| crystal | system | method | remark | d(Ge–O) [Å] | d_Ge-Ge [Å] | bond length between surface Ge and adsorbate O [Å] |
|---|---|---|---|---|---|---|
| Ge(100)-2×1 surface saturated with H–Ge–Ge–OH dimers, all oriented the same way within a row | surface Ge atom (bonded to O and 2 Ge, and to O of the adsorbate; 1.6 Å below the adsorbate-free surface's top heavy atom) beside reacted N2O (split into N2 (with no bond to the surface) and O (on Ge)), areal coverage of 0.78 per square nanometer | r2SCAN+rVV10 | other products may be lower | 1.78 | 2.44 | 1.79 |